DFT results

Within DFT-PBE, AlGa$_{3}$O$_{6}$ (Cm) (-3.6% uniaxial strain parallel to [010]) is found to have a length of lattice vector a of 12.62 Å, a lattice constant b of 2.946 Å, a lattice parameter c of 5.820 Å, a crystallographic density D$_{x}$ of 5.234 g/cm³, a mean distance to the closest neighbouring atom of 1.844 Å and a shortest Al nearest-neighbour distance of 1.779 Å.
AlNbTiC (P-3m1) was studied in DFT-PBEsol, where its length of lattice vector a equals 3.063 Å, its lattice parameter c equals 13.77 Å, its crystallographic density D$_{x}$ equals 5.335 g/cm³, its mean distance to the closest neighbouring atom equals 2.313 Å, its shortest Ti nearest-neighbour distance equals 2.101 Å and its distance from Ti to its farthest first-shell neighbor equals 2.101 Å.
Within DFT-r2SCAN, InH2F (P4/mmm) (+1.5% uniaxial strain along [001]) is found to have a length of lattice vector a of 3.747 Å, a lattice parameter c of 4.354 Å, a crystallographic density D$_{x}$ of 3.689 g/cm³, a mean distance to the closest neighbouring atom of 1.949 Å, a shortest H nearest-neighbour distance of 1.874 Å and a distance from H to its farthest first-shell neighbor of 1.874 Å.
VMoW$_{2}$S$_{8}$ (Pmm2) (biaxially strained by -0.75% in the (010) plane) was studied in PBE+D3(BJ), where its length of lattice vector a equals 3.127 Å, its lattice constant b equals 11.94 Å, its lattice parameter c equals 5.420 Å, its crystallographic density D$_{x}$ equals 6.327 g/cm³, its mean distance to the closest neighbouring atom equals 2.373 Å and its shortest W nearest-neighbour distance equals 2.378 Å.
Within DFT-r2SCAN, Sn$_{2}$InAu$_{2}$Ag$_{3}$ (Pm) (-2.4% uniaxial strain parallel to [001]) is found to have a length of lattice vector a of 5.671 Å, a lattice constant b of 4.244 Å, a lattice parameter c of 6.947 Å, a crystallographic density D$_{x}$ of 10.76 g/cm³, a mean distance to the closest neighbouring atom of 2.828 Å and a shortest Ag nearest-neighbour distance of 2.821 Å.
Within DFT (LDA), GeSiS$_{2}$Se$_{2}$ (C2) (+1% uniaxial strain parallel to [001]) is found to have a length of lattice vector a of 7.847 Å, a lattice constant b of 9.065 Å, a lattice parameter c of 5.486 Å, a crystallographic density D$_{x}$ of 3.824 g/cm³, a mean distance to the closest neighbouring atom of 2.197 Å and a shortest Ge nearest-neighbour distance of 2.241 Å.
Within DFT-PBEsol, cesium tetrachloromercurate (P2$_{1}$) (biaxially strained by -0.8% in the (010) plane) is found to have a length of lattice vector a of 7.369 Å, a lattice constant b of 7.404 Å, a lattice parameter c of 9.641 Å, a crystallographic density D$_{x}$ of 4.077 g/cm³, a mean distance to the closest neighbouring atom of 2.750 Å and a shortest Cs nearest-neighbour distance of 3.397 Å.
Within DFT-PBE, MnZr$_{4}$As (P4/mcc) is found to have a length of lattice vector a of 6.501 Å and a lattice parameter c of 5.618 Å.
Within PBE+D3(BJ), ReMo$_{2}$WSe$_{8}$ (Pmm2) (biaxially strained by -2% in the (010) plane) is found to have a length of lattice vector a of 3.187 Å, a lattice constant b of 12.88 Å, a lattice parameter c of 5.558 Å, a crystallographic density D$_{x}$ of 8.692 g/cm³, a mean distance to the closest neighbouring atom of 2.512 Å and a shortest W nearest-neighbour distance of 2.518 Å.
GaAl2N3 (P3m1) was studied in DFT-PBE, where its length of lattice vector a equals 3.148 Å, its lattice parameter c equals 7.712 Å, its crystallographic density D$_{x}$ equals 4.158 g/cm³ and its mean distance to the closest neighbouring atom equals 1.913 Å.
Within r²SCAN+rVV10, NbWMo2Se8 (P-6m2) (-1.5% uniaxial strain along [1-100]) is found to have a length of lattice vector a of 3.313 Å, a lattice parameter c of 26.15 Å, a crystallographic density D$_{x}$ of 7.282 g/cm³, a mean distance to the closest neighbouring atom of 2.537 Å, a shortest Mo nearest-neighbour distance of 2.526 Å and a distance from Mo to its farthest first-shell neighbor of 2.539 Å.
PbAl2ZrO6 (R32) (at 4.5 GPa) was studied in DFT-PBEsol, where its length of lattice vector a equals 5.259 Å, its lattice parameter c equals 12.74 Å, its crystallographic density D$_{x}$ equals 7.316 g/cm³, its mean distance to the closest neighbouring atom equals 1.957 Å and its ⟨d$_{NN}$⟩ (Pb site, 3-fold coordination) equals 2.383 Å.
Within DFT-PBEsol, Co$_{2}$Fe$_{2}$Mn (Fmmm) is found to have a length of lattice vector a of 2.757 Å, a lattice constant b of 3.978 Å, a lattice parameter c of 19.80 Å, a crystallographic density D$_{x}$ of 8.702 g/cm³, a mean distance to the closest neighbouring atom of 2.409 Å and a shortest Fe nearest-neighbour distance of 2.409 Å.
Within DFT-PBE, Cd2SnGeO6 (R3) (+0.8% biaxial strain in the (0001) plane) is found to have a length of lattice vector a of 5.431 Å, a lattice parameter c of 15.08 Å, a crystallographic density D$_{x}$ of 6.622 g/cm³, a mean distance to the closest neighbouring atom of 2.028 Å, a shortest Sn nearest-neighbour distance of 2.085 Å and a distance from Sn to its farthest first-shell neighbor of 2.137 Å.
ZrSi$_{3}$C$_{2}$Ge$_{2}$ (P3m1) (at 10 GPa) was studied in DFT-PBEsol, where its length of lattice vector a equals 3.032 Å, its lattice parameter c equals 13.82 Å, its crystallographic density D$_{x}$ equals 5.205 g/cm³, its mean distance to the closest neighbouring atom equals 2.087 Å, its shortest Zr nearest-neighbour distance equals 2.598 Å and its distance from Zr to its farthest first-shell neighbor equals 3.032 Å.
NiPdCoRu (Pmmm) (biaxially strained by -1.5% in the (001) plane) was studied in DFT-PBE, where its length of lattice vector a equals 3.484 Å, its lattice constant b equals 3.718 Å, its lattice parameter c equals 3.944 Å, its crystallographic density D$_{x}$ equals 10.57 g/cm³, its mean distance to the closest neighbouring atom equals 2.548 Å and its shortest Ni nearest-neighbour distance equals 2.548 Å.
Ru$_{2}$Cl$_{3}$Br$_{3}$ (Pm) (biaxially strained by -0.5% in the (001) plane) was studied in PBE+D3(BJ), where its length of lattice vector a equals 6.265 Å, its lattice constant b equals 5.703 Å, its lattice parameter c equals 10.89 Å, its crystallographic density D$_{x}$ equals 4.679 g/cm³, its mean distance to the closest neighbouring atom equals 2.410 Å and its shortest Ru nearest-neighbour distance equals 2.358 Å.
BeHgCdTe$_{3}$ (P3m1) was studied in DFT-PBE, where its length of lattice vector a equals 4.453 Å, its lattice parameter c equals 11.04 Å, its crystallographic density D$_{x}$ equals 6.175 g/cm³, its mean distance to the closest neighbouring atom equals 2.656 Å, its shortest Te nearest-neighbour distance equals 2.424 Å and its distance from Te to its farthest first-shell neighbor equals 2.837 Å.
Within DFT-PBEsol, NaTlO (P63mc) is found to have a length of lattice vector a of 3.467 Å, a lattice parameter c of 11.41 Å, a crystallographic density D$_{x}$ of 6.806 g/cm³, a mean distance to the closest neighbouring atom of 2.349 Å, a shortest Tl nearest-neighbour distance of 2.453 Å and a distance from Tl to its farthest first-shell neighbor of 2.453 Å.
Within DFT-PBEsol, Al$_{2}$B$_{3}$N$_{5}$ (C2) (biaxially strained by +3% in the (001) plane) is found to have a length of lattice vector a of 8.850 Å, a lattice constant b of 4.075 Å, a lattice parameter c of 6.160 Å, a crystallographic density D$_{x}$ of 3.306 g/cm³, a mean distance to the closest neighbouring atom of 1.655 Å and a shortest Al nearest-neighbour distance of 1.861 Å.
TiZrBa$_{2}$O$_{6}$ (P4mm) (biaxially strained by +1.5% in the (001) plane) was studied in DFT-PBEsol, where its length of lattice vector a equals 5.820 Å, its lattice parameter c equals 4.122 Å, its crystallographic density D$_{x}$ equals 6.062 g/cm³, its mean distance to the closest neighbouring atom equals 2.145 Å, its shortest Zr nearest-neighbour distance equals 2.049 Å and its distance from Zr to its farthest first-shell neighbor equals 2.122 Å.
Within DFT-r2SCAN, SnCsBrI$_{2}$ perovskite (P4/mmm) (biaxially strained by +0.75% in the (001) plane) is found to have a length of lattice vector a of 6.310 Å, a lattice parameter c of 5.807 Å, a crystallographic density D$_{x}$ of 4.203 g/cm³, a mean distance to the closest neighbouring atom of 3.281 Å, a shortest I nearest-neighbour distance of 3.155 Å and a distance from I to its farthest first-shell neighbor of 3.155 Å.
Mo$_{3}$WS$_{8}$ (Pmm2) (biaxially strained by +1% in the (010) plane) was studied in PBE+D3(BJ), where its length of lattice vector a equals 3.183 Å, its lattice constant b equals 12.04 Å, its lattice parameter c equals 5.512 Å, its crystallographic density D$_{x}$ equals 5.723 g/cm³, its mean distance to the closest neighbouring atom equals 2.407 Å and its shortest W nearest-neighbour distance equals 2.405 Å.
TaVO5 (Pm) was studied in DFT-PBEsol, where its length of lattice vector a equals 3.785 Å, its lattice constant b equals 3.635 Å, its lattice parameter c equals 6.362 Å, its crystallographic density D$_{x}$ equals 5.998 g/cm³, its mean distance to the closest neighbouring atom equals 1.822 Å and its conventional-cell β equals 99.41 degrees.